orthorhombic HfZrC2 (space group Pmmn, orthorhombic), neutral vacancy on the Hf sublattice, 32-atom cell, from the pure elements | LDA | formation energy 9.76 eV
Co (space group Fm-3m), (110) surface, 12.4 Å film | PBE | E_vac − EF 4.41 eV; vs experiment: Co (fcc, Fm-3m): work function 5 eV
Hg2SSe (space group Cm) | PET-OMAD-S (machine-learned potential) | mean atomic volume 27.0 Å³ per atom
NbW3Se8 (space group P-6m2) | GFN1-xTB (tight binding) | N(E) within ~0.4 eV of EF 0.330 states/eV per atom
trigonal TaWMo2N4 (space group P3m1, trigonal) | PBEsol | lattice parameter a 2.856 Å | cell length c 11.41 Å
monoclinic Bi3SbSe3Te3 (space group Pm, monoclinic), freestanding sheet, 2 layers | r2SCAN+D3(BJ) (remark: doubtful) | valence band maximum below the vacuum level 5.70 eV
monoclinic Hf2ZrTiO8 (space group Pm, monoclinic), Cl replacing O (site 1 of 8), 1 in 16 | MACE-MPA-0+D3(BJ) (machine-learned potential) | substitutional energy 2.76 eV
(001)-oriented alpha-Ta surface, 21.3 Å film | PBEsol | surface energy per unit area 2.73 J/m^2; vs experiment: Ta (Im-3m): mean surface energy 2.5 J/m² (solid at melting point)